crystal, space group, case, theory, result
Y4SiSbTe2, P2/m, -, r2SCAN, average DOS within approximately ±0.4 eV of the Fermi level 0.283 states/eV per atom
hexagonal TaMo3Se6Te2, No. 187, -, HISS, average DOS within approximately ±0.4 eV of the Fermi level 0.236 states/eV per atom
triclinic Zr2Pd3Te10, No. 2, "neutral Va_Pd (site 1 of 2), supercell of 30 atoms", r²SCAN+rVV10, average DOS within approximately ±0.4 eV of the Fermi level 0.424 states/eV per atom
hexagonal Hf6RuIn2, No. 189, "neutral Ru_Hf (13-fold site), supercell of 27 atoms", r²SCAN+SOC, average DOS within approximately ±0.4 eV of the Fermi level 0.841 states/eV per atom
tetragonal Ag8As, No. 139, "Li_Ag (next to 11 Ag and 1 As), 1/24 substitution", r2SCAN, average DOS within approximately ±0.4 eV of the Fermi level 0.284 states/eV per atom
Hf3Zr3CoAlIn, P-6, -, PBEsol, "average DOS within approximately ±0.4 eV of the Fermi level 1.005 states/eV per atom; energy of mixing ΔE_mix (reference states: Hf3Zr3CoIn2 and Hf3Zr3CoAl2, both in space group P-62m) 0.154 meV/atom"
Pt5SSe8Te, P3m1, "neutral Pt vacancy (site 5 of 5), 45-atom cell", r²SCAN+D3(BJ), average DOS within approximately ±0.4 eV of the Fermi level 0.267 states/eV per atom
1T-VSe2, -, -, HSE06+D3(BJ), average DOS within approximately ±0.4 eV of the Fermi level 0.352 states/eV per atom; spin polarization P close to the Fermi level 83.74 %; largest on-site spin moment 1.312 μB